Computed values

We ran DFT (r2SCAN) on 27H-carborundum and found that its density is 3.21 g/cm3, its energy above the lowest-energy combination of other phases is 30 meV atom⁻¹ and its cohesive energy is 6.41 eV atom⁻¹. When SiC (phase not stated) is measured, the cohesive energy is 283 kcal/mol (heat of vaporization). When SiC (α, P63mc) is measured, the density is 3.214 g/cm³.
We ran DFT (r2SCAN) on KBiO3 (space group R-3) and found that its density is 5.75 g/cm3, its energy above the lowest-energy combination of other phases is -55 meV atom⁻¹ and its cohesive energy is 3.62 eV atom⁻¹.
When Nb7PdSe (space group P4/nmm) is calculated with rev-vdW-DF2, the density is 8.63 g/cm3, the energy above the lowest-energy combination of other phases is 17 meV atom⁻¹ and the DOS(E_F) is 0.87 per eV per atom.
We ran r2SCAN+rVV10 on Ba7B30 (space group P4/mmm) and found that its density is 4.33 g/cm3, its energy above the lowest-energy combination of other phases is 33 meV atom⁻¹, its cohesive energy is 5.98 eV atom⁻¹ and its DOS(E_F) is 0.06 per eV per atom.
We ran r2SCAN+rVV10 on platinous iodide (PtI2) (space group Im-3m) (spin-unpolarized) and found that its density is 6.86 g/cm3 and its cohesive energy is 3.06 eV atom⁻¹. Experimentally, PtI2 (P21/c) has a density of 7.65 g/cm³. Experimentally, PtI2 (phase not stated) has a cohesive energy of 2.87 eV per atom (heats of formation).
We ran DFT (r2SCAN) on YCoAl (space group Pnma) and found that its density is 5.26 g/cm3, its energy above the lowest-energy combination of other phases is 7 meV atom⁻¹, its cohesive energy is 4.53 eV atom⁻¹ and its DOS(E_F) is 0.69 per eV per atom.
We ran DFT (r2SCAN) on Th3As5S (space group P21/c) and found that its density is 8.45 g/cm3, its energy above the lowest-energy combination of other phases is 75 meV atom⁻¹, its cohesive energy is 5.26 eV atom⁻¹ and its DOS(E_F) is 0.14 per eV per atom.
We ran r2SCAN+U+rVV10 on cupric metaphosphate (CuP2O6) (space group C2/c) and found that its density is 3.72 g/cm3 and its energy above the lowest-energy combination of other phases is 7 meV atom⁻¹.
When WIr2 (space group Cmcm) is calculated with DFT (r2SCAN), the density is 21.52 g/cm3, the energy above the lowest-energy combination of other phases is 61 meV atom⁻¹, the cohesive energy is 7.70 eV atom⁻¹ and the DOS(E_F) is 0.54 per eV per atom.
When Ge6N7 (space group P6/m) is calculated with DFT (r2SCAN), the density is 3.07 g/cm3, the energy above the lowest-energy combination of other phases is 183 meV atom⁻¹ and the cohesive energy is 4.34 eV atom⁻¹.
We ran r2SCAN+rVV10 on BiBS3 (space group R-3) and found that its density is 4.73 g/cm3, its energy above the lowest-energy combination of other phases is 101 meV atom⁻¹ and its cohesive energy is 3.98 eV atom⁻¹.
We ran DFT (r2SCAN) on Cs2TeBrClF4 (space group P-1) and found that its density is 3.84 g/cm3 and its energy above the lowest-energy combination of other phases is 31 meV atom⁻¹.
When Sn4SbTe2 (space group R3m) is calculated with DFT (r2SCAN), the density is 5.93 g/cm3, the energy above the lowest-energy combination of other phases is 28 meV atom⁻¹, the cohesive energy is 3.00 eV atom⁻¹ and the DOS(E_F) is 0.08 per eV per atom.
When TiNb4Se8 (space group P63/mmc) is calculated with r2SCAN+rVV10, the density is 6.53 g/cm3, the energy above the lowest-energy combination of other phases is -19 meV atom⁻¹, the cohesive energy is 5.28 eV atom⁻¹ and the DOS(E_F) is 0.29 per eV per atom.
When Ga3AsS3 (space group P2221) is calculated with r2SCAN+rVV10, the density is 4.16 g/cm3, the energy above the lowest-energy combination of other phases is 36 meV atom⁻¹ and the cohesive energy is 3.73 eV atom⁻¹.
When Li4AgI5 (space group I-4) is calculated with r2SCAN+rVV10, the density is 3.94 g/cm3, the energy above the lowest-energy combination of other phases is 7 meV atom⁻¹ and the cohesive energy is 2.83 eV atom⁻¹.